First-principles data

Task: estimate the PBEsol on HSE06 geometries result for Ga on Zr's site next to a vacancy of O in monoclinic ZrO2 (P21/c) (charge -2, spin 1/2, on the O site with 3 Zr at a mean 2.09 Å, about C1 symmetry, nucleus: Zr with 6 O at 2.11 to 2.26 Å, with the most spin) (remark: hardly checked against measurements for such a metal; much of the isotropic part may be the PAW potential's error; the isotropic part is numerically unsure by about 3 MHz; the orbital term is left out, and may be large; the isotropic part lacks core polarization).
Answer: isotropic component of the ⁹¹Zr hyperfine tensor 39.1 MHz